Calculated properties

compound & system & functional & remark & Al-C bond length in the transition state (breaking bond) [Å] & imaginary frequency of the transition state (magnitude, rigid slab) [cm⁻¹] & net Bader charge of the adsorbate at the transition state [e] & E$_{ZPE}$(TS) − E$_{ZPE}$(IS) [eV] \\
\hline
the reaction AlH(CH3)2* → AlH(CH3)* + CH3* on Al/Rh-terminated RhAl(110) precovered with 11.9 F per nm² & 1.01 nm² cell & rev-vdW-DF2 & the layer has a lower arrangement that the search missed; the surface itself rearranges; may include a further rebuilding of the surface & 2.52 & 102 & 1.04 & -0.02 \\